Calculated properties

formula, space group, theory, remark, mixing enthalpy with respect to I-4 Zn2SnSiAs4 and I-4 Zn2SnSiP4 [meV/atom]
triclinic ordered ZnSn0.5Si0.5As1.5P0.5, "P1, triclinic", PBEsol+U, doubtful: it includes the strain energy of another functional's geometry, 2.727